polar o-HfO2 co-doped on the cation sublattice with Sc (9.38%) and P (9.38%), mechanically free, single Hf26Sc3P3O64 SQS, monodomain, long axis as 1, polarization as 3, sign of P taken from the fluorite reference by PBEsol (remark: not checked against measurements) -> piezoelectric charge constant d31 -4.9 pm/V, piezoelectric charge constant d32 -4.1 pm/V, piezoelectric charge constant d15 -3.3 pm/V, piezoelectric charge constant d24 9.6 pm/V
polar orthorhombic (Pca21) Hf0.5Zr0.5O2 with Y on 6.25% of the cation sites, Ge on 3.12% of the cation sites and compensating vacancies on 1.56% of the O sites, stress-free, one quasi-random Zr15Hf14Y2GeO63 cell, single domain, axis 1 the long one and 3 along the polarization as counted from fluorite by r²SCAN (remark: not checked against measurements) -> piezoelectric charge constant d31 -3.2 pm/V, piezoelectric charge constant d32 -2.2 pm/V, piezoelectric charge constant d15 -1.2 pm/V, piezoelectric charge constant d24 10.1 pm/V
polar orthorhombic (Pca21) ZrO2 with Tm on 18.8% of the cation sites and compensating vacancies on 4.69% of the O sites, mechanically free, single Zr26Tm6O61 SQS, monodomain, long axis as 1, polarization as 3, sign of P taken from the fluorite reference by r²SCAN+rVV10 (remark: not checked against measurements; the polar phase is strongly distorted) -> piezoelectric charge constant d31 2.6 pm/V, piezoelectric charge constant d32 -2.7 pm/V, piezoelectric charge constant d15 3.5 pm/V, piezoelectric charge constant d24 8.2 pm/V
wurtzite-structure AlN containing 33.3 at.% magnesium and 16.7 at.% tantalum relative to total cations, cell and ions relaxed to zero stress, one Al24Mg16Ta8N48 SQS cell, single ferroelectric domain by r²SCAN+rVV10 (remark: this method missed its lab check; uncertain, as one strain is very soft) -> piezoelectric charge constant d31 -13.0 pm/V, piezoelectric charge constant d15 -2.0 pm/V
wurtzite GaN with Sb on 25% of the cation sites, stress-free, one quasi-random Ga36Sb12N48 cell, single domain by LDA (remark: the same calculation in r2SCAN+rVV10 missed its lab check; the gap is narrow, which makes responses unsure) -> piezoelectric charge constant d31 1.6 pm/V, piezoelectric charge constant d15 -4.0 pm/V
Sb-doped wurtzite GaN with Sb on 33.3% of cation sites, cell and ions relaxed to zero stress, one Ga32Sb16N48 SQS cell, single ferroelectric domain by LDA (remark: the same calculation in r2SCAN+rVV10 missed its lab check) -> piezoelectric charge constant d31 -0.9 pm/V, piezoelectric charge constant d15 -0.5 pm/V
wurtzite-structure AlN containing 25 at.% calcium and 25 at.% silicon relative to total cations, cell and ions relaxed to zero stress, one Al24Ca12Si12N48 SQS cell, single ferroelectric domain by r²SCAN (remark: the same calculation in r2SCAN+rVV10 missed its lab check) -> piezoelectric charge constant d31 -2.7 pm/V, piezoelectric charge constant d15 -2.5 pm/V
polar orthorhombic ZrO2 whose cation sites are 12.5% La and 6.25% Si, with 3.12% of the O sites vacant to compensate, mechanically free, single Zr26La4Si2O62 SQS, monodomain, long axis as 1, polarization as 3, sign of P taken from the fluorite reference by PBEsol (remark: not checked against measurements; the polar phase is strongly distorted) -> piezoelectric charge constant d31 -8.2 pm/V, piezoelectric charge constant d32 1.5 pm/V, piezoelectric charge constant d15 -0.2 pm/V, piezoelectric charge constant d24 14.6 pm/V
polar orthorhombic (Pca21) Hf0.5Zr0.5O2 with Cd on 9.38% of the cation sites and compensating vacancies on 4.69% of the O sites, mechanically free, single Zr15Hf14Cd3O61 SQS, monodomain, long axis as 1, polarization as 3, sign of P taken from the fluorite reference by r²SCAN (remark: not checked against measurements; the polar phase is strongly distorted; a more distorted form of the stress-free polar phase is lower) -> piezoelectric charge constant d31 3.0 pm/V, piezoelectric charge constant d32 -4.2 pm/V, piezoelectric charge constant d15 23.3 pm/V, piezoelectric charge constant d24 28.1 pm/V
polar orthorhombic (Pca21) Hf0.5Zr0.5O2 with Y on 18.8% of the cation sites and compensating vacancies on 4.69% of the O sites, mechanically free, single Hf13Zr13Y6O61 SQS, monodomain, long axis as 1, polarization as 3, sign of P taken from the fluorite reference by LDA (remark: not checked against measurements; the polar phase is strongly distorted; a more distorted form of the stress-free polar phase is lower) -> piezoelectric charge constant d31 10.6 pm/V, piezoelectric charge constant d32 -3.6 pm/V, piezoelectric charge constant d15 2.9 pm/V, piezoelectric charge constant d24 14.2 pm/V
polar o-ZrO2 co-doped on the cation sublattice with La (12.5%) and Ta (12.5%), mechanically free, single Zr24La4Ta4O64 SQS, monodomain, long axis as 1, polarization as 3, sign of P taken from the fluorite reference by r²SCAN+rVV10 (remark: not checked against measurements; the polar phase is strongly distorted; uncertain, as one strain is very soft) -> piezoelectric charge constant d31 0.7 pm/V, piezoelectric charge constant d32 -3.4 pm/V, piezoelectric charge constant d15 -54.1 pm/V, piezoelectric charge constant d24 4.7 pm/V
polar orthorhombic Hf0.5Zr0.5O2 whose cation sites are 6.25% Gd and 6.25% Sc, with 3.12% of the O sites vacant to compensate, mechanically free, single Hf14Zr14Gd2Sc2O62 SQS, monodomain, long axis as 1, polarization as 3, sign of P taken from the fluorite reference by LDA (remark: not checked against measurements; the polar phase is strongly distorted) -> piezoelectric charge constant d31 8.5 pm/V, piezoelectric charge constant d32 -2.9 pm/V, piezoelectric charge constant d15 8.7 pm/V, piezoelectric charge constant d24 19.8 pm/V